Simulation summary

Cd2K2O3 (space group P21/c); r2SCAN shifted to the HSE06 gap; long-wavelength limit of the optical refractive index n∞ 1.95; ion-clamped dielectric constant 3.80; real refractive index (589 nm) 2.23; optical anisotropy Δn in the long-wavelength limit 0.053; optical anisotropy Δn (589 nm) 0.114; direct absorption onset at α = 1 μm⁻¹ 1.97 eV
CuZn4 (space group I4/m); r2SCAN meta-GGA; volume-normalised absorption cross-section of a small spherical particle in water over 400–700 nm 8.3 μm²/μm³; volume-normalised absorption cross-section of a small spherical particle in water over 700–1350 nm 2.2 μm²/μm³
As4Ca2GeNa4 (space group Cc); r2SCAN+rVV10; ΔEf -0.81 eV atom⁻¹
GaS5Sr2Ti (space group Cmc21); r2SCAN meta-GGA; theoretical band gap 0.67 eV